{"formula": "Y2TeSe2", "sg": "Immm", "case": "Y self-interstitial (Y_i)", "xc": "r2SCAN+rVV10 with HSE06 band edges", "remark": "further charges may be stable", "emission FWHM at 300 K for hole capture in charge state +2 [eV]": 0.27}
{"formula": "ferroelectric NbLiO3", "sg": "R3c", "case": "substitutional H on the O site (H_O)", "xc": "HSE", "remark": "further charges may be stable", "emission FWHM at 300 K for hole capture in charge state 0 [eV]": 0.72}